formula; symmetry; case; functional; remark; result
Zr2Ni4InGa (10-10) surface; P-3m1; 7.2 Å film; DFT-r2SCAN; -; average DOS within approximately ±0.2 eV of the Fermi level 0.700 states/eV per atom
AgCu9 (101) surface; P4/mmm; 7.7 Å film; HSEsol; doubtful: the k-mesh, or the interpolation on it, may be too coarse; average DOS within approximately ±0.2 eV of the Fermi level 0.235 states/eV per atom
RhCu4Zn5 (101) surface; P4/mmm; 5.8 Å film; vdW-DF-cx; -; average DOS within approximately ±0.2 eV of the Fermi level 0.398 states/eV per atom
CaMgCu (100) surface; Pbcm; 5.7 Å film; DFT-PBEsol; -; average DOS within approximately ±0.2 eV of the Fermi level 0.712 states/eV per atom
YZrB4 (11-20) surface; P6/mmm; 4.8 Å film; HSEsol; -; average DOS within approximately ±0.2 eV of the Fermi level 0.206 states/eV per atom
ScAu2AgGa2 (11-20) surface; P-3m1; 6.7 Å film; SOGGA; -; average DOS within approximately ±0.2 eV of the Fermi level 0.549 states/eV per atom
ZrCu2Ga; Fm-3m; (110) surface, 6.5 Å film; DFT-HSE06; -; average DOS within approximately ±0.2 eV of the Fermi level 0.407 states/eV per atom
HfZrSn (100) surface; P4/nmm; 10.2 Å film; N12; -; average DOS within approximately ±0.2 eV of the Fermi level 1.222 states/eV per atom
Ti4PtZn (101) surface; P4/mmm; 8.9 Å film; r²SCAN+SOC; -; average DOS within approximately ±0.2 eV of the Fermi level 0.928 states/eV per atom
Y2CoZn; P4/mmm; -; DFT (LDA); -; "average DOS within approximately ±0.2 eV of the Fermi level 0.824 states/eV per atom; ⟨v_F⟩ 3.875 10⁵ m/s; maximum spin magnetic moment on a single atom 0.000 μB"
BaPdSbO6; P312; -; DFT-HSE06; -; average DOS within approximately ±0.2 eV of the Fermi level 0.507 states/eV per atom
HfIrCuAl; F-43m; (110) surface, 4.4 Å film; DFT-r2SCAN; -; average DOS within approximately ±0.2 eV of the Fermi level 0.924 states/eV per atom
ScZn2Ga2 (100) surface; I4/mmm; 3.9 Å film; DFT-PBEsol; -; average DOS within approximately ±0.2 eV of the Fermi level 0.564 states/eV per atom
Ti7Rh; Immm; (100) surface, 4.6 Å film; DFT-HSE06; -; average DOS within approximately ±0.2 eV of the Fermi level 0.810 states/eV per atom
NiAuIn2 (11-20) surface; P-3m1; 8.3 Å film; DFT-r2SCAN; -; average DOS within approximately ±0.2 eV of the Fermi level 0.422 states/eV per atom
Ta5Pt (100) surface; C2/m; 9.6 Å film; r²SCAN+SOC; doubtful: the cells may differ in a second way, such as a distortion that only some of them made, so their differences needn't come from the stated change; average DOS within approximately ±0.2 eV of the Fermi level 1.069 states/eV per atom
AuCuIn; -; (001) slab, about 14 Å thick (on the ordered crystal's own axes), with Sn for the outermost In; DFT-HSE06; doubtful; average DOS within approximately ±0.2 eV of the Fermi level 0.316 states/eV per atom
NbRh (100) surface; Pmma; 13.6 Å film; SG4; -; average DOS within approximately ±0.2 eV of the Fermi level 0.729 states/eV per atom
TiSiNbGe3 (100) surface; C2; 8.6 Å film; rVV10; -; average DOS within approximately ±0.2 eV of the Fermi level 0.582 states/eV per atom
TaMo2CN2 (11-20) surface; P-6m2; 5.8 Å film; HISS; -; average DOS within approximately ±0.2 eV of the Fermi level 0.388 states/eV per atom
PtPdTe3S; P3m1; -; HSE06+D3(BJ); doubtful: the average over energy may be far from the value at the Fermi level itself, and can even change the other way; average DOS within approximately ±0.2 eV of the Fermi level 0.370 states/eV per atom
MnFeAl2 (110) surface; Cmcm; 4.1 Å film; DFT-r2SCAN; -; "average DOS within approximately ±0.2 eV of the Fermi level 0.575 states/eV per atom; near-E_F spin polarization -26.51 %; maximum spin magnetic moment on a single atom 3.436 μB"
W6Fe7; R-3m; (10-11) surface, 8.0 Å film; DFT-PBEsol; -; "average DOS within approximately ±0.2 eV of the Fermi level 1.256 states/eV per atom; near-E_F spin polarization -12.86 %; maximum spin magnetic moment on a single atom 2.222 μB"
Ca2PdAu; -; (110) slab, about 10 Å thick, with Mg for the outermost Ca; DFT-HSE06; doubtful; average DOS within approximately ±0.2 eV of the Fermi level 0.347 states/eV per atom
CaRuCuSi2; I-4m2; (100) surface, 8.0 Å film; DFT-r2SCAN; -; average DOS within approximately ±0.2 eV of the Fermi level 0.558 states/eV per atom
Co4Ni (001) surface; C2/m; 10.5 Å film; PBEsol+SOC; -; "average DOS within approximately ±0.2 eV of the Fermi level 1.281 states/eV per atom; maximum spin magnetic moment on a single atom 1.834 μB; largest orbital moment magnitude on any atom 0.124 μB"
VNbO4; Cmm2; -; r²SCAN+SOC; -; "average DOS within approximately ±0.2 eV of the Fermi level 0.401 states/eV per atom; maximum spin magnetic moment on a single atom 1.623 μB; largest orbital moment magnitude on any atom 0.038 μB"
Nb2MoZn; P4/mmm; -; r²SCAN+SOC; -; "average DOS within approximately ±0.2 eV of the Fermi level 0.453 states/eV per atom; ⟨v_F⟩ 4.289 10⁵ m/s"
ScTiSi (001) surface; P4/nmm; 14.3 Å film; DFT-PBEsol; -; average DOS within approximately ±0.2 eV of the Fermi level 0.833 states/eV per atom
ScPd4As2; P42/mnm; (001) surface, 4.0 Å film; DFT-HSE06; -; average DOS within approximately ±0.2 eV of the Fermi level 0.629 states/eV per atom
AgSb3; R-3m; -; r²SCAN+D3(BJ); -; "average DOS within approximately ±0.2 eV of the Fermi level 0.497 states/eV per atom; ⟨v_F⟩ 10.05 10⁵ m/s"
SrGa6 (101) surface; P4/nbm; 4.8 Å film; HISS; -; average DOS within approximately ±0.2 eV of the Fermi level 0.302 states/eV per atom